Q: What does r²SCAN give for rhombohedral Y₃Rh₈Zn in R3m?
A: The mean atomic volume is 17.0 Å³ per atom.

Task: estimate the r²SCAN result for Ba4AgGe3 in Pmm2.
Answer: mean atomic volume 34.4 Å³ per atom

Q: What does r2SCAN+rVV10 give for Ba6Sb3As in P21/c?
A: The mean atomic volume is 45.7 Å³ per atom.

Task: estimate the r2SCAN+rVV10 result for trigonal TlPmGeCl₆ in P3̄1c.
Answer: mean atomic volume 31.1 Å³ per atom

Q: What does r2SCAN+rVV10 give for orthorhombic SrCuScTe₃ in Cmcm?
A: The mean atomic volume is 27.5 Å³ per atom.

Task: estimate the r2SCAN+rVV10 result for triclinic Tl₂Hg₂Se₂S in P1̄.
Answer: mean atomic volume 28.0 Å³ per atom

Task: estimate the r²SCAN result for orthorhombic Sr₆Al₂Sn in Immm.
Answer: mean atomic volume 39.3 Å³ per atom

Q: What does r²SCAN give for tetragonal V₃RuIr₂ in P4/mmm?
A: The mean atomic volume is 13.7 Å³ per atom.

Task: estimate the r2SCAN+rVV10 result for tetragonal ordered Sr₀.₂₅Ca₀.₇₅Se in P4/mmm.
Answer: mean atomic volume 27.0 Å³ per atom

Q: What does r²SCAN give for Sc2MgTiN in P4/mmm?
A: The mean atomic volume is 17.0 Å³ per atom.

Task: estimate the r²SCAN result for cubic CrMnIrGe in F4̄3m.
Answer: mean atomic volume 13.7 Å³ per atom

Task: estimate the r2SCAN+rVV10 result for monoclinic K₃U₂VTe₆ in C2/m.
Answer: mean atomic volume 34.3 Å³ per atom

Task: estimate the r²SCAN result for Ti5Ge3N in P63/mcm.
Answer: mean atomic volume 14.2 Å³ per atom

Q: What does r2SCAN+rVV10 give for tetragonal Cs₂ThI₂Br₄ in I4/mmm?
A: The mean atomic volume is 41.4 Å³ per atom.

Task: estimate the r²SCAN result for Sm4Mg7Ge6 in C2/m.
Answer: mean atomic volume 22.4 Å³ per atom

Task: estimate the r²SCAN result for cubic K₂ThNpO₆ in Fm3̄m.
Answer: mean atomic volume 16.6 Å³ per atom

Q: What does r2SCAN+rVV10 give for monoclinic ordered PdTe₁.₆Se₀.₄ in Cm?
A: The mean atomic volume is 23.5 Å³ per atom.

Task: estimate the r²SCAN result for TlBi2NbO6 in R3.
Answer: mean atomic volume 17.4 Å³ per atom

Q: What does r2SCAN+U give for tetragonal Fr₂TlFeO₄ in I4̄?
A: The mean atomic volume is 21.2 Å³ per atom.

Q: What does r²SCAN give for monoclinic Zr₃ZnGa₃ in C2/m?
A: The mean atomic volume is 18.3 Å³ per atom.

Q: What does r²SCAN give for Sc4RuPd2In in R-3m?
A: The mean atomic volume is 18.6 Å³ per atom.

Task: estimate the r2SCAN+U result for SrLaMnTiO6 in P2/c.
Answer: mean atomic volume 12.0 Å³ per atom

Task: estimate the r²SCAN result for tetragonal Zr₂Ru₅ZnSi₂ in P4/mbm.
Answer: mean atomic volume 15.0 Å³ per atom

Task: estimate the r²SCAN result for La3NiSn3Ge2 in P-62m.
Answer: mean atomic volume 24.8 Å³ per atom